r²SCAN + Kubo-Greenwood on PBEsol geometries run on Al2Lu in Fd-3m, randomly placed Lu atoms on Al sites, 5.9 per 100 lattice sites, or 9% of the Al sites, atoms at rest, averaged over directions (remark: not checked against measurements) finished: ρ0 = 126 μΩ·cm, ratio of residual resistivity ρ0 to defect content = 21 μΩ cm per % of sites
LDA + Kubo-Greenwood on PBEsol geometries run on Al₂Y in #227, chemical (antisite) disorder, chemical long-range order 0.01 on a scale from 0 for random to 1 for ordered, stationary atoms, mean over directions (remark: not checked against measurements; the lattice partly rebuilt itself on relaxing; a cell changed shape, which a film might not allow) finished: ρ0 = 152 μΩ·cm
r²SCAN + Kubo-Greenwood on PBEsol geometries run on Al₂Ca in #227, random distribution of Ca on the Al sublattice, 9% of Al sites, equivalent to 5.9 per 100 total lattice sites, no thermal vibrations, isotropic average (remark: not checked against measurements) finished: ρ0 = 76.1 μΩ·cm, ratio of residual resistivity ρ0 to defect content = 13 μΩ cm per % of sites
PBEsol + Kubo-Greenwood run on Cr₃Si (trichromium silicide) in #223, random distribution of Cr on the Si sublattice, 25% of Si sites, equivalent to 6.2 per 100 total lattice sites, no thermal vibrations, isotropic average (remark: not checked against measurements) finished: ρ0 = 75.9 μΩ·cm, ratio of residual resistivity ρ0 to defect content = 12 μΩ cm per % of sites
LDA + Kubo-Greenwood on PBEsol geometries run on NiAl in Pm-3m, randomly placed Ni atoms on Al sites, 11.8 per 100 lattice sites, or 24% of the Al sites, atoms at rest, averaged over directions (remark: not checked against measurements; a cell changed shape, which a film might not allow) finished: ρ0 = 34.2 μΩ·cm, ratio of residual resistivity ρ0 to defect content = 2.9 μΩ cm per % of sites
r²SCAN + Kubo-Greenwood on PBEsol geometries run on NiSi (nickel monosilicide) in #62, random distribution of C on the Si sublattice, 24% of Si sites, equivalent to 12.0 per 100 total lattice sites, no thermal vibrations, isotropic average (remark: not checked against measurements; many defects may have changed form on relaxing; not fully relaxed) finished: ρ0 = 116 μΩ·cm, ratio of residual resistivity ρ0 to defect content = 9.7 μΩ cm per % of sites
LDA + Kubo-Greenwood on PBEsol geometries run on Ta₂N (tantalum heminitride) in #164, random distribution of S on the N sublattice, 36% of N sites, equivalent to 12.1 per 100 total lattice sites, no thermal vibrations, isotropic average (remark: not checked against measurements) finished: ρ0 = 68.1 μΩ·cm, ratio of residual resistivity ρ0 to defect content = 5.6 μΩ cm per % of sites
LDA + Kubo-Greenwood on PBEsol geometries run on RhAl (rhodium aluminide) in #221, random distribution of Ru on the Rh sublattice, 6% of Rh sites, equivalent to 2.8 per 100 total lattice sites, no thermal vibrations, isotropic average (remark: not checked against measurements; the extrapolation to zero broadening is over 20% unsure; may be somewhat high, as the method gives the perfect crystal a resistivity too) finished: ρ0 = 4.1 μΩ·cm, ratio of residual resistivity ρ0 to defect content = 1.4 μΩ cm per % of sites